Computed values

## amorphous SiO2 with a surface OH density of 4.1 nm⁻², C atom (in C12H33HfN4; bonded to 2 H, N and C; C-N 1.46 Å, C-C 1.53 Å; one of 3 alike) of reacted Hf(NEtMe)4 (turned into C12H33HfN4 (with H from the slab, on O)), θ = 0.69 nm⁻²
HSE06 ΔSCF on r2SCAN+rVV10 geometries results
remark: not checked against measurements; one small patch, and a learned potential made the glass; the surface is metastable, as it has a lower form; other products may be lower
C 1s binding energy shift relative to C bonded to 2 H, N and C in gas-phase Hf(NEtMe)4: -0.65 eV